Calculated properties

## Co3Ir in Pm-3m
PBE results
density: 12.87 g/cm³
mean distance to the nearest neighbour: 2.563 Å
lattice constant a: 3.625 Å
mean distance from Ir to its 12 nearest neighbours: 2.563 Å
mean distance from Co to its 12 nearest neighbours: 2.563 Å

## CrPd3Co2O6(010) surface in C2/m, 8.5 Å thick film
PBEsol results
surface energy: 1.55 J/m²

## Ti2VPt in Fm-3m, neutral platinum vacancy, supercell size: 32 atoms, reference: pure elements
RPBE results
remark: doubtful: it includes the strain energy of another functional's geometry
formation energy: 3.82 eV

## YSc4In3N8 in Pm
PBEsol results
computed band gap: 1.13 eV

## Hf2GeSiO8 in I-4, neutral hafnium vacancy (site 1 of 2), supercell size: 24 atoms, reference: pure elements
vdW-DF-cx results
remark: doubtful: it includes the strain energy of another functional's geometry
formation energy: 17.03 eV

## PtSTe(11-20) surface in P3m1, 7.7 Å thick film
PBE results
work function: 5.03 eV

## Ba2AlTaO6 (barium aluminum tantalate) in Fm-3m, neutral tantalum vacancy, supercell size: 40 atoms
PBEsol results
net spin moment of the cell: 5 μB
largest spin moment on one atom: 0.414 μB

## Ca2NBr (calcium nitride bromide) in R-3m, (11-20) slab, 5.5 Å thick film
HSE06@PBE results
ionization potential: 3.54 eV

## CaGe2 (calcium digermanide) in P-3m1, (11-20) slab, 18.3 Å thick film
PBEsol results
remark: doubtful: the k-mesh, or the interpolation on it, may be too coarse
work function: 3.92 eV

## TaSe2 (tantalum diselenide) in P6_3/mmc, ultrathin sheet, number of layers: 2
PBE+D3(BJ) results
cleavage energy: 0.57 J/m²

## L12 Fe3Pt in Pm-3m, (111) surface, 8.5 Å film
PET-OMat-S (machine-learned potential) results
surface energy: 1.96 J/m²

## zinc-blende GaSb in F-43m, Si substituting for Ga, 1 in 16
PBEsol results
lattice constant a: 6.129 Å
mean distance from the doped site to its 4 nearest neighbours: 2.628 Å
change in volume per atom: 0.729 %

## Tl3AsSe3 (thallium arsenic selenide) in R3m
r2SCAN results
remark: doubtful
mean electronic relative permittivity: 9.584
long-wavelength refractive index (mean over directions): 3.096
observed: refractive index = 3.15 (single crystal, at 3390 nm, light polarised perpendicular to [100])

## Hf3GeO8 in P-43m, yttrium dopant on a hafnium site, 1 of 6 replaced
revPBE results
remark: doubtful: it includes the strain energy of another functional's geometry
substitution energy: 1.80 eV

## Bi2Sb2Se3Te3 in Cm
PBE+D3(BJ) results
lattice constant a: 7.285 Å
lattice constant b: 4.206 Å
lattice constant c: 19.58 Å

## TiSnO4 in I-4m2
LDA results
formation energy: -2.67 eV per atom